First-principles data

formula	measured	functional	single-crystal elastic constant C33 [GPa]	single-crystal elastic constant C44 [GPa]	single-crystal elastic constant C66 [GPa]
geversite (PtSb2)	C44 = 59 GPa (pyrite, single crystal, 298 K, ultrasonic pulse-echo)	revPBE+D3	244	51.3	51.3